Compound	Space group	Method	Magnetic moment per atom [μB/atom]
Sc<sub>4</sub>CuZn	P4/mmm	DFT (r2SCAN)	0.38
La3Gd5O12	I212121	DFT (r2SCAN)	0.35
Ba<sub>3</sub>PuTi<sub>2</sub>O<sub>9</sub>	P-3m1	r2SCAN+U	0.00
Ba<sub>2</sub>Cu<sub>2</sub>PtO<sub>6</sub>	Cm	r2SCAN+U	0.00
Cs<sub>2</sub>RbWF<sub>6</sub>	Fm-3m	r2SCAN+U	0.30
Ce<sub>2</sub>WN<sub>4</sub>	I4/mmm	DFT (r2SCAN)	0.00
YCo<sub>2</sub>In	Pmma	DFT (r2SCAN)	0.00
VRu2Pt	P4/mmm	DFT (r2SCAN)	0.00
LiW<sub>6</sub>CCl<sub>18</sub>	P1	r2SCAN+U	0.00
C<sub>8</sub>H<sub>16</sub>Cl<sub>6</sub>O<sub>5</sub>Re<sub>2</sub>	P-1	r2SCAN+rVV10	0.00
Ba2PuO6	C2/m	DFT (r2SCAN)	0.22
WP<sub>4</sub>O<sub>12</sub>	C2/m	r2SCAN+U	0.00
MnAu<sub>4</sub>Al<sub>2</sub>	I4/mmm	DFT (r2SCAN)	0.00
Ti12AgIn3	P4/mmm	DFT (r2SCAN)	1.08
Ti<sub>2</sub>Ag<sub>3</sub>	P4/nmm	DFT (r2SCAN)	0.00
TiFe<sub>2</sub>Pd<sub>8</sub>	C2/m	DFT (r2SCAN)	0.67